DFT results

| crystal | case | functional | remark | distance from the attacked La to the leaving O [Å] | distance from the attacked La to the molecule's O [Å] | distance from the molecule's O to the transferred H [Å] | distance from the leaving O to the transferred H [Å] |
|---|---|---|---|---|---|---|---|
| amorphous La2O3 | reaction La-O + H2O → La-OH + H-O of one molecule with one La-O bond, at one 2.34 Å bond picked as typical, with the attacked La bonded to 7 O, and the leaving O to 4 La at angles of 96°, 102° and 102° to the bond, at the transition state | r2SCAN+rVV10 | a learned potential made the glass; other bonds change too; the attacked bond doesn't fully break | 2.44 | 2.94 | 1.31 | 1.08 |